alpha-ThSi2-type LaGe2 (space group I41/amd) (+1.5% uniaxial strain along [001], other dimensions held) was studied in GGA-PBEsol (remark: doubtful), where its mean density of states in a window of roughly ±0.2 eV centred on E_F equals 0.378 states/eV per atom.